Calculated properties

Formula; Symmetry; Case; Method; Remark; Result
SnGe; Cm, #8; +0.5% biaxial strain in the (001) plane; DFT-PBE; -; "density of states within about 0.2 eV of the Fermi level 0.437 states/eV per atom; energy relative to the unstrained cell 0.339 meV/atom; mean in-plane stress, positive in tension 0.496 GPa"
SnAs; Fm3̄m, #225; on the lattice of SnSb; DFT (LDA); -; "density of states within about 0.2 eV of the Fermi level 0.436 states/eV per atom; mean Fermi velocity 12.01 10⁵ m/s; shear modulus (Hill average) 25.27 GPa; Young's modulus (Hill average) 58.19 GPa; elastic constant C11 64.99 GPa; elastic constant C12 9.22 GPa"
Zr₂HfCN₂; Immm, #71; -; DFT-PBEsol; -; density of states within about 0.2 eV of the Fermi level 0.274 states/eV per atom
SnNi₄Nb; F4̄3m, #216; -; rev-vdW-DF2; -; "density of states within about 0.2 eV of the Fermi level 0.847 states/eV per atom; spin polarisation near the Fermi level -22.40 %; largest spin moment on one atom 0.195 μB"
CuPtCo; P3m1, #156; +4.5% biaxial strain in the (0001) plane, other dimensions held; DFT-PBEsol; -; "density of states within about 0.2 eV of the Fermi level 1.156 states/eV per atom; mean Fermi velocity 3.004 10⁵ m/s; spin polarisation near the Fermi level -64.75 %; largest spin moment on one atom 1.881 μB"
MoTaZr₂C₄; C2/m, #12; +3% biaxial strain in the (100) plane, other dimensions held; RPBE; -; density of states within about 0.2 eV of the Fermi level 0.394 states/eV per atom
TlCsBr₃; Pm3̄m, #221; on the lattice of CsTlCl3; DFT-PBE; -; density of states within about 0.2 eV of the Fermi level 0.203 states/eV per atom
MoHfCN; P3m1, #156; -; DFT-PBEsol; -; "density of states within about 0.2 eV of the Fermi level 0.351 states/eV per atom; mean Fermi velocity 3.612 10⁵ m/s"
AlCu; Pm3̄m, #221; -; RPBE; -; "density of states within about 0.2 eV of the Fermi level 0.357 states/eV per atom; mean Fermi velocity 9.183 10⁵ m/s"
3R-NbSe₂; -; -; rSCAN; -; "density of states within about 0.2 eV of the Fermi level 0.845 states/eV per atom; mean Fermi velocity 2.624 10⁵ m/s"
In₃GaAsBi₃; Pmm2, #25; on the lattice of In3GaAsSb3; AM05; doubtful; density of states within about 0.2 eV of the Fermi level 0.074 states/eV per atom
CoTi; P6̄m2, #187; -; DFT (LDA); -; "density of states within about 0.2 eV of the Fermi level 1.341 states/eV per atom; mean Fermi velocity 2.260 10⁵ m/s"